First-principles data

crystal & symmetry & theory & calculated band gap [eV] \\
\hline
KBr$_{3}$ (potassium tribromide) & C2/c & r²SCAN+rVV10 & 2.3 \\
Br$_{4}$ClCs & Cmcm & HSE06 & 3.0 \\